With r²SCAN+rVV10, we obtain for a (1 1 0) slab of L21 TiNi2Sn (4.3 Å thick film) an electronic density of states near the Fermi level (within about 0.2 eV) of 0.883 states/eV per atom.
With r²SCAN+D3(BJ)-ATM, we obtain for a (0 0 1) slab of tetragonal Mg2PdSn2 (space group I41/amd) (4.9 Å thick film) (remark: doubtful) an electronic density of states near the Fermi level (within about 0.2 eV) of 0.511 states/eV per atom.
With HSE06 hybrid DFT, we obtain for the (10-11) surface of Ba2Ag6In (space group P-3m1) (8.2 Å film) an electronic density of states near the Fermi level (within about 0.2 eV) of 0.431 states/eV per atom.
With SG4, we obtain for a (0 0 1) slab of tetragonal ZrBi (space group P4/nmm) (12.6 Å thick film) an electronic density of states near the Fermi level (within about 0.2 eV) of 0.637 states/eV per atom.
Calculations on a (1 0 0) slab of orthorhombic Ca2Pd2Cu (space group Fdd2) (9.6 Å thick film) with EV93 yield an electronic density of states near the Fermi level (within about 0.2 eV) of 0.374 states/eV per atom.
Calculations on the (110) surface of Heusler ScPd2In (space group Fm-3m) (6.9 Å film) with WC yield an electronic density of states near the Fermi level (within about 0.2 eV) of 0.661 states/eV per atom.
With HISS, we obtain for a (0 0 1) slab of orthorhombic Au8CuIn2 (space group Immm) (11.8 Å thick film) an electronic density of states near the Fermi level (within about 0.2 eV) of 0.302 states/eV per atom.
With GGA-PBEsol, we obtain for a (1 1 0) slab of tetragonal HfTiCu (space group I4mm) (10.7 Å thick film) an electronic density of states near the Fermi level (within about 0.2 eV) of 1.098 states/eV per atom.
With SOGGA, we obtain for a (11-20) slab of rhombohedral Y2SnC (space group R-3m) (7.2 Å thick film) (remark: doubtful) an electronic density of states near the Fermi level (within about 0.2 eV) of 0.386 states/eV per atom.
With DFT-LDA, we obtain for a (10-11) slab of AlB2-type yttrium diboride (15.9 Å thick film) an electronic density of states near the Fermi level (within about 0.2 eV) of 0.327 states/eV per atom.
With HSE06 hybrid DFT, we obtain for the (10-10) surface of BaTiBi3 (space group P63/mmc) (13.0 Å film) an electronic density of states near the Fermi level (within about 0.2 eV) of 0.456 states/eV per atom.
With GGA-PBEsol, we obtain for the (110) surface of TiRuPtAl (space group P4mm) (11.1 Å film) an electronic density of states near the Fermi level (within about 0.2 eV) of 0.387 states/eV per atom.